Simulation summary

Formula, Symmetry, Functional, Remark, Formation enthalpy [eV/atom]
PbZn4S3Se2, No. 44, AM05, doubtful: it includes the strain energy of another functional's geometry, -0.58
K2InAsI6, R3, r²SCAN, -, -0.99
InCr4NiSe8, No. 216, optB88-vdW, doubtful: it includes the strain energy of another functional's geometry, -0.46
Hg3SnSe2Br6, No. 12, HSE06, -, -0.61
Pd2Sn3, No. 194, BLYP, doubtful: it includes the strain energy of another functional's geometry, -0.18
Zn4Sn2Te3Se3, No. 12, PET-OMat-S (machine-learned potential), -, -0.34
Co2NiCu3, P3m1, LDA, doubtful: it includes the strain energy of another functional's geometry, 0.10
Lu2Cu2SrPbTe6, No. 38, r2SCAN+rVV10, -, -1.08